Simulation summary

Q: What does HSE06 ΔSCF on r²SCAN+rVV10 geometries give for a surface Ge atom (bonded to 3 Ge, and to O of the adsorbate; 0.7 Å below the adsorbate-free surface's top heavy atom) beside intact adsorbed EtOH on clean Ge(100)-p(2×2) surface with asymmetric dimers (coverage 0.78 per nm²) (remark: a 3p hole stands in for the 3d one)?
A: The Ge 3d5/2 XPS peak position on a binding-energy scale zeroed at the adsorbate-free surface's vacuum level and calibrated with one measured line is 34.38 eV and the Ge 3d5/2 core-level shift with respect to the substrate line is 0.56 eV.